We ran PBEsol on a Sb-on-Mo substitution (Sb_Mo) in hexagonal BaMoO3 (P63/mmc) (on 1 of 8 sublattice sites) and found that its density of states within about 0.4 eV of the Fermi level is 0.398 states/eV per atom. When rhombohedral Pd20Te7 (R-3) is calculated with PBEsol, the density of states within about 0.4 eV of the Fermi level is 0.452 states/eV per atom. We ran BLYP on a Cd-on-In substitution (Cd_In) in hexagonal Mg2Ni3In3 (P63/mcm) (on 1 of 12 sublattice sites) and found that its density of states within about 0.4 eV of the Fermi level is 0.413 states/eV per atom. We ran r2SCAN on a Gd-on-Y substitution (Gd_Y) (14-fold site) in orthorhombic Y3CTe (Cmcm) (on 1 of 18 sublattice sites) (remark: doubtful: the cells may be in different spin or electronic states, so their differences needn't come from the stated change) and found that its density of states within about 0.4 eV of the Fermi level is 0.570 states/eV per atom.